- YZnAl (P63/mmc), -2.4% biaxial strain in the (0001) plane: DFT (PBEsol) (remark: doubtful: the average over energy may be far from the value at the Fermi level itself, and can even change the other way) DOS near E_F (about ±0.2 eV) 0.566 states/eV per atom